Simulation summary

hexagonal Na3Bi (P63/mmc) by r2SCAN + spin-orbit coupling (remark: The undoped crystal's own electrons and holes change the coefficient by 10 μV/K or more up to 10¹⁹ per cm³ at 300 K, up to 10²⁰ at 600 K and up to 10²⁰ at 900 K, and the second set's often at heavier doping and lower temperature too. Those values, of which some even have their sign reversed, hang on the gap, and on giving electrons and holes the same relaxation time. r2SCAN can close a real gap. HSE06 gives these bands a gap of 0.02 eV) -> intrinsic conductivity per unit relaxation time (σ/τ) at T = 300 K 0.63 ×10¹⁸ per Ω m s, intrinsic conductivity per unit relaxation time (σ/τ) at T = 600 K 1.6 ×10¹⁸ per Ω m s, intrinsic conductivity per unit relaxation time (σ/τ) at T = 900 K 3.0 ×10¹⁸ per Ω m s
TlSe-type In0.5Ga0.5Se (I4/mcm, #140) by HSE06 + spin-orbit coupling -> intrinsic conductivity per unit relaxation time (σ/τ) at T = 300 K 0.26 ×10¹⁸ per Ω m s, intrinsic conductivity per unit relaxation time (σ/τ) at T = 600 K 1.6 ×10¹⁸ per Ω m s, intrinsic conductivity per unit relaxation time (σ/τ) at T = 900 K 3.7 ×10¹⁸ per Ω m s
low-temperature covellite (copper(II) sulfide) by HSE06 + spin-orbit coupling -> intrinsic electrical conductivity in the a direction divided by the relaxation time at 300 K 400 ×10¹⁸ per Ω m s, intrinsic electrical conductivity in the a direction divided by the relaxation time at 600 K 400 ×10¹⁸ per Ω m s, intrinsic electrical conductivity in the a direction divided by the relaxation time at 900 K 390 ×10¹⁸ per Ω m s, undoped electrical conductivity over relaxation time along the b axis at 300 K 400 ×10¹⁸ per Ω m s, undoped electrical conductivity over relaxation time along the b axis at 600 K 390 ×10¹⁸ per Ω m s, undoped electrical conductivity over relaxation time along the b axis at 900 K 390 ×10¹⁸ per Ω m s
Bi4GeTe7 (P-3m1, #164) by HSE06 + spin-orbit coupling -> intrinsic electrical conductivity in the a direction divided by the relaxation time at 300 K 0.77 ×10¹⁸ per Ω m s, intrinsic electrical conductivity in the a direction divided by the relaxation time at 600 K 2.5 ×10¹⁸ per Ω m s, intrinsic electrical conductivity in the a direction divided by the relaxation time at 900 K 5.2 ×10¹⁸ per Ω m s
AgGaTeS (Cc) by HSE06 + spin-orbit coupling -> electrical conductivity per relaxation time σ/τ of the undoped material in its most conductive direction at 900 K 0.00023 ×10¹⁸ per Ω m s, relaxation-time-normalized conductivity at 900 K (undoped, second-highest principal value) 0.00021 ×10¹⁸ per Ω m s, undoped electrical conductivity over relaxation time along the third principal axis at 900 K 0.00019 ×10¹⁸ per Ω m s
Sr6GaN5 (P6_3/mcm, #193) by HSE06 + spin-orbit coupling -> intrinsic conductivity per unit relaxation time (σ/τ) at T = 900 K 0.0080 ×10¹⁸ per Ω m s
theta-TaN (P-6m2) by r2SCAN + spin-orbit coupling (remark: The undoped crystal's own electrons and holes change the coefficient by 10 μV/K or more up to 10¹⁹ per cm³ at 300 K, up to 10²⁰ at 600 K and up to 10²⁰ at 900 K, and the second set's often at heavier doping and lower temperature too. Those values hang on the overlap, and on giving electrons and holes the same relaxation time. r2SCAN can close a real gap. HSE06 gives these bands no gap) -> intrinsic conductivity per unit relaxation time (σ/τ) at T = 300 K 6.3 ×10¹⁸ per Ω m s, intrinsic conductivity per unit relaxation time (σ/τ) at T = 600 K 9.9 ×10¹⁸ per Ω m s, intrinsic conductivity per unit relaxation time (σ/τ) at T = 900 K 14 ×10¹⁸ per Ω m s
Zr2Al4C5 (R-3m, #166) by r2SCAN + spin-orbit coupling (remark: The undoped crystal's own electrons and holes change the coefficient by 10 μV/K or more up to 10²¹ per cm³ at 300 K, up to 10²¹ at 600 K and up to 10²¹ at 900 K, and the second set's often at heavier doping and lower temperature too. Those values, of which some even have their sign reversed, hang on the overlap, and on giving electrons and holes the same relaxation time. r2SCAN can close a real gap. HSE06 gives these bands no gap) -> intrinsic conductivity per unit relaxation time (σ/τ) at T = 300 K 110 ×10¹⁸ per Ω m s, intrinsic conductivity per unit relaxation time (σ/τ) at T = 600 K 110 ×10¹⁸ per Ω m s, intrinsic conductivity per unit relaxation time (σ/τ) at T = 900 K 110 ×10¹⁸ per Ω m s
SnS (P-1) by r2SCAN + spin-orbit coupling (remark: The undoped crystal's own electrons and holes change the coefficient by 10 μV/K or more up to 10¹⁸ per cm³ at 900 K, and the second set's often at heavier doping and lower temperature too. Those values hang on the gap, and on giving electrons and holes the same relaxation time. r2SCAN usually makes a gap too narrow. HSE06 gives these bands a gap of 0.99 eV) -> intrinsic conductivity per unit relaxation time (σ/τ) at T = 600 K 0.0036 ×10¹⁸ per Ω m s, intrinsic conductivity per unit relaxation time (σ/τ) at T = 900 K 0.077 ×10¹⁸ per Ω m s
Ba5Sb3F (I4/mcm, #140) by r2SCAN + spin-orbit coupling (remark: The undoped crystal's own electrons and holes change the coefficient by 10 μV/K or more up to 10¹⁸ per cm³ at 900 K, and the second set's often at heavier doping and lower temperature too. Those values hang on the gap, and on giving electrons and holes the same relaxation time. r2SCAN usually makes a gap too narrow. HSE06 gives these bands a gap of 0.95 eV) -> intrinsic conductivity per unit relaxation time (σ/τ) at T = 600 K 0.0025 ×10¹⁸ per Ω m s, intrinsic conductivity per unit relaxation time (σ/τ) at T = 900 K 0.057 ×10¹⁸ per Ω m s
La3TiAs5 (P6_3/mcm, #193) by r2SCAN + spin-orbit coupling (remark: The undoped crystal's own electrons and holes change the coefficient by 10 μV/K or more up to 10²¹ per cm³ at 300 K, up to 10²¹ at 600 K and up to 10²¹ at 900 K, and the second set's often at heavier doping and lower temperature too. Those values hang on the overlap, and on giving electrons and holes the same relaxation time. r2SCAN can close a real gap. HSE06 gives these bands no gap) -> intrinsic electrical conductivity in the a direction divided by the relaxation time at 300 K 54 ×10¹⁸ per Ω m s, intrinsic electrical conductivity in the a direction divided by the relaxation time at 600 K 54 ×10¹⁸ per Ω m s, intrinsic electrical conductivity in the a direction divided by the relaxation time at 900 K 55 ×10¹⁸ per Ω m s, undoped electrical conductivity over relaxation time along the c axis at 300 K 500 ×10¹⁸ per Ω m s, undoped electrical conductivity over relaxation time along the c axis at 600 K 500 ×10¹⁸ per Ω m s, undoped electrical conductivity over relaxation time along the c axis at 900 K 500 ×10¹⁸ per Ω m s
CaIrIn4 (Pmma, #51) by r2SCAN + spin-orbit coupling (remark: The undoped crystal's own electrons and holes change the coefficient by 10 μV/K or more up to 10²¹ per cm³ at 300 K, up to 10²¹ at 600 K and up to 10²¹ at 900 K, and the second set's often at heavier doping and lower temperature too. Those values, of which some even have their sign reversed, hang on the overlap, and on giving electrons and holes the same relaxation time. HSE06 gives these bands no gap) -> intrinsic conductivity per unit relaxation time (σ/τ) at T = 300 K 220 ×10¹⁸ per Ω m s, intrinsic conductivity per unit relaxation time (σ/τ) at T = 600 K 220 ×10¹⁸ per Ω m s, intrinsic conductivity per unit relaxation time (σ/τ) at T = 900 K 220 ×10¹⁸ per Ω m s
MoSi2-type OsAl2 by r2SCAN + spin-orbit coupling (remark: The undoped crystal's own electrons and holes change the coefficient by 10 μV/K or more up to 10¹⁸ per cm³ at 600 K and up to 10¹⁹ at 900 K, and the second set's often at heavier doping and lower temperature too. Those values hang on the gap, and on giving electrons and holes the same relaxation time. HSE06 gives these bands a gap of 1.05 eV) -> intrinsic conductivity per unit relaxation time (σ/τ) at T = 300 K 0.00019 ×10¹⁸ per Ω m s, intrinsic conductivity per unit relaxation time (σ/τ) at T = 600 K 0.084 ×10¹⁸ per Ω m s, intrinsic conductivity per unit relaxation time (σ/τ) at T = 900 K 0.86 ×10¹⁸ per Ω m s
Ba2Cd2As3 (C2/m, #12) by r2SCAN + spin-orbit coupling (remark: The undoped crystal's own electrons and holes change the coefficient by 10 μV/K or more up to 10¹⁹ per cm³ at 600 K and up to 10¹⁹ at 900 K, and the second set's often at heavier doping and lower temperature too. Those values, of which some even have their sign reversed, hang on the gap, and on giving electrons and holes the same relaxation time. r2SCAN usually makes a gap too narrow. HSE06 gives these bands a gap of 0.65 eV) -> undoped electrical conductivity over relaxation time along the third principal axis at 300 K 0.00040 ×10¹⁸ per Ω m s, undoped electrical conductivity over relaxation time along the third principal axis at 600 K 0.027 ×10¹⁸ per Ω m s, undoped electrical conductivity over relaxation time along the third principal axis at 900 K 0.13 ×10¹⁸ per Ω m s
ordered Ge0.125Si0.875 (P-43m, #215) by HSE06 + spin-orbit coupling -> intrinsic conductivity per unit relaxation time (σ/τ) at T = 600 K 0.00055 ×10¹⁸ per Ω m s, intrinsic conductivity per unit relaxation time (σ/τ) at T = 900 K 0.025 ×10¹⁸ per Ω m s
HgBeTe2 (Cm, #8) by r2SCAN + spin-orbit coupling (remark: The undoped crystal's own electrons and holes change the coefficient by 10 μV/K or more up to 10¹⁸ per cm³ at 900 K, and the second set's often at heavier doping and lower temperature too. Those values hang on the gap, and on giving electrons and holes the same relaxation time. r2SCAN usually makes a gap too narrow. HSE06 gives these bands a gap of 1.37 eV) -> electrical conductivity per relaxation time σ/τ of the undoped material in its most conductive direction at 600 K 0.00045 ×10¹⁸ per Ω m s, electrical conductivity per relaxation time σ/τ of the undoped material in its most conductive direction at 900 K 0.022 ×10¹⁸ per Ω m s, relaxation-time-normalized conductivity at 600 K (undoped, second-highest principal value) 0.00038 ×10¹⁸ per Ω m s, relaxation-time-normalized conductivity at 900 K (undoped, second-highest principal value) 0.020 ×10¹⁸ per Ω m s, undoped electrical conductivity over relaxation time along the third principal axis at 600 K 9.5e-05 ×10¹⁸ per Ω m s, undoped electrical conductivity over relaxation time along the third principal axis at 900 K 0.0048 ×10¹⁸ per Ω m s
Ba6Hf5S16 (I4/mmm, #139) by HSE06 + spin-orbit coupling -> intrinsic electrical conductivity in the a direction divided by the relaxation time at 900 K 0.0047 ×10¹⁸ per Ω m s
AgAlTeSe (Cc, #9) by r2SCAN + spin-orbit coupling -> intrinsic conductivity per unit relaxation time (σ/τ) at T = 900 K 0.00020 ×10¹⁸ per Ω m s
Sr3Al2Ge2 (Immm, #71) by r2SCAN + spin-orbit coupling (remark: The undoped crystal's own electrons and holes change the coefficient by 10 μV/K or more up to 10²¹ per cm³ at 300 K, up to 10²¹ at 600 K and up to 10²¹ at 900 K, and the second set's often at heavier doping and lower temperature too. Those values, of which some even have their sign reversed, hang on the overlap, and on giving electrons and holes the same relaxation time. r2SCAN can close a real gap. HSE06 gives these bands no gap) -> undoped electrical conductivity over relaxation time along the c axis at 300 K 11 ×10¹⁸ per Ω m s, undoped electrical conductivity over relaxation time along the c axis at 600 K 10 ×10¹⁸ per Ω m s, undoped electrical conductivity over relaxation time along the c axis at 900 K 10 ×10¹⁸ per Ω m s
LiAlSi (F-43m, #216) by HSE06 + spin-orbit coupling -> intrinsic conductivity per unit relaxation time (σ/τ) at T = 300 K 0.00035 ×10¹⁸ per Ω m s, intrinsic conductivity per unit relaxation time (σ/τ) at T = 600 K 0.10 ×10¹⁸ per Ω m s, intrinsic conductivity per unit relaxation time (σ/τ) at T = 900 K 0.86 ×10¹⁸ per Ω m s
SrYAgTe2S (Cmcm, #63) by HSE06 + spin-orbit coupling -> intrinsic conductivity per unit relaxation time (σ/τ) at T = 900 K 0.00090 ×10¹⁸ per Ω m s
MgHg2Te3 (Cc, #9) by r2SCAN + spin-orbit coupling (remark: The undoped crystal's own electrons and holes change the coefficient by 10 μV/K or more up to 10¹⁸ per cm³ at 600 K and up to 10¹⁹ at 900 K, and the second set's often at heavier doping and lower temperature too. Those values, of which some even have their sign reversed, hang on the gap, and on giving electrons and holes the same relaxation time. r2SCAN usually makes a gap too narrow. HSE06 gives these bands a gap of 0.77 eV) -> undoped electrical conductivity over relaxation time along the third principal axis at 300 K 0.00016 ×10¹⁸ per Ω m s, undoped electrical conductivity over relaxation time along the third principal axis at 600 K 0.036 ×10¹⁸ per Ω m s, undoped electrical conductivity over relaxation time along the third principal axis at 900 K 0.27 ×10¹⁸ per Ω m s
CuGaTeSe (Cc) by HSE06 + spin-orbit coupling -> intrinsic conductivity per unit relaxation time (σ/τ) at T = 900 K 0.0015 ×10¹⁸ per Ω m s
Bi2Sb2Te3Se3 (R3m, #160) by HSE06 + spin-orbit coupling -> intrinsic electrical conductivity in the a direction divided by the relaxation time at 300 K 0.30 ×10¹⁸ per Ω m s, intrinsic electrical conductivity in the a direction divided by the relaxation time at 600 K 1.3 ×10¹⁸ per Ω m s, intrinsic electrical conductivity in the a direction divided by the relaxation time at 900 K 2.8 ×10¹⁸ per Ω m s
Dy2B4C (Immm, #71) by r2SCAN + spin-orbit coupling (remark: The undoped crystal's own electrons and holes change the coefficient by 10 μV/K or more up to 10²¹ per cm³ at 300 K, up to 10²¹ at 600 K and up to 10²¹ at 900 K, and the second set's often at heavier doping and lower temperature too. Those values, of which some even have their sign reversed, hang on the overlap, and on giving electrons and holes the same relaxation time. r2SCAN can close a real gap) -> undoped electrical conductivity over relaxation time along the c axis at 300 K 430 ×10¹⁸ per Ω m s, undoped electrical conductivity over relaxation time along the c axis at 600 K 420 ×10¹⁸ per Ω m s, undoped electrical conductivity over relaxation time along the c axis at 900 K 420 ×10¹⁸ per Ω m s
TaSiAs (P4/nmm, #129) by HSE06 + spin-orbit coupling -> intrinsic conductivity per unit relaxation time (σ/τ) at T = 300 K 110 ×10¹⁸ per Ω m s, intrinsic conductivity per unit relaxation time (σ/τ) at T = 600 K 120 ×10¹⁸ per Ω m s, intrinsic conductivity per unit relaxation time (σ/τ) at T = 900 K 130 ×10¹⁸ per Ω m s
SbTe (P-3m1, #164) by r2SCAN + spin-orbit coupling (remark: The undoped crystal's own electrons and holes change the coefficient by 10 μV/K or more up to 10¹⁹ per cm³ at 300 K, up to 10²⁰ at 600 K and up to 10²⁰ at 900 K, and the second set's often at heavier doping and lower temperature too. Those values hang on the overlap, and on giving electrons and holes the same relaxation time. r2SCAN can close a real gap. HSE06 gives these bands no gap) -> intrinsic conductivity per unit relaxation time (σ/τ) at T = 300 K 6.1 ×10¹⁸ per Ω m s, intrinsic conductivity per unit relaxation time (σ/τ) at T = 600 K 7.4 ×10¹⁸ per Ω m s, intrinsic conductivity per unit relaxation time (σ/τ) at T = 900 K 10 ×10¹⁸ per Ω m s
BaSrGe (Pnma) by HSE06 + spin-orbit coupling -> intrinsic conductivity per unit relaxation time (σ/τ) at T = 300 K 0.0012 ×10¹⁸ per Ω m s, intrinsic conductivity per unit relaxation time (σ/τ) at T = 600 K 0.10 ×10¹⁸ per Ω m s, intrinsic conductivity per unit relaxation time (σ/τ) at T = 900 K 0.55 ×10¹⁸ per Ω m s
ScInSe2 (R-3m, #166) by HSE06 + spin-orbit coupling -> intrinsic electrical conductivity in the a direction divided by the relaxation time at 300 K 0.00022 ×10¹⁸ per Ω m s, intrinsic electrical conductivity in the a direction divided by the relaxation time at 600 K 0.052 ×10¹⁸ per Ω m s, intrinsic electrical conductivity in the a direction divided by the relaxation time at 900 K 0.42 ×10¹⁸ per Ω m s, undoped electrical conductivity over relaxation time along the c axis at 300 K 0.00075 ×10¹⁸ per Ω m s, undoped electrical conductivity over relaxation time along the c axis at 600 K 0.15 ×10¹⁸ per Ω m s, undoped electrical conductivity over relaxation time along the c axis at 900 K 1.1 ×10¹⁸ per Ω m s
Pb7SnTe8 (Fm-3m, #225) by r2SCAN + spin-orbit coupling (remark: The undoped crystal's own electrons and holes change the coefficient by 10 μV/K or more up to 10¹⁹ per cm³ at 300 K, up to 10¹⁹ at 600 K and up to 10²⁰ at 900 K, and the second set's often at heavier doping and lower temperature too. Those values, of which some even have their sign reversed, hang on the overlap, and on giving electrons and holes the same relaxation time. r2SCAN can close a real gap. HSE06 gives these bands no gap) -> intrinsic conductivity per unit relaxation time (σ/τ) at T = 300 K 1.1 ×10¹⁸ per Ω m s, intrinsic conductivity per unit relaxation time (σ/τ) at T = 600 K 2.8 ×10¹⁸ per Ω m s, intrinsic conductivity per unit relaxation time (σ/τ) at T = 900 K 6.2 ×10¹⁸ per Ω m s
Ca2ZnSb2 (Cmc2_1, #36) by HSE06 + spin-orbit coupling -> undoped electrical conductivity over relaxation time along the c axis at 300 K 9.1e-05 ×10¹⁸ per Ω m s, undoped electrical conductivity over relaxation time along the c axis at 600 K 0.025 ×10¹⁸ per Ω m s, undoped electrical conductivity over relaxation time along the c axis at 900 K 0.20 ×10¹⁸ per Ω m s
BaAg2GeSe2S2 (C2) by r2SCAN + spin-orbit coupling (remark: The undoped crystal's own electrons and holes change the coefficient by 10 μV/K or more up to 10¹⁸ per cm³ at 900 K, and the second set's often at heavier doping and lower temperature too. Those values hang on the gap, and on giving electrons and holes the same relaxation time. r2SCAN usually makes a gap too narrow. HSE06 gives these bands a gap of 1.29 eV) -> electrical conductivity per relaxation time σ/τ of the undoped material in its most conductive direction at 600 K 0.0024 ×10¹⁸ per Ω m s, electrical conductivity per relaxation time σ/τ of the undoped material in its most conductive direction at 900 K 0.053 ×10¹⁸ per Ω m s, relaxation-time-normalized conductivity at 600 K (undoped, second-highest principal value) 0.0022 ×10¹⁸ per Ω m s, relaxation-time-normalized conductivity at 900 K (undoped, second-highest principal value) 0.047 ×10¹⁸ per Ω m s, undoped electrical conductivity over relaxation time along the third principal axis at 600 K 0.0015 ×10¹⁸ per Ω m s, undoped electrical conductivity over relaxation time along the third principal axis at 900 K 0.032 ×10¹⁸ per Ω m s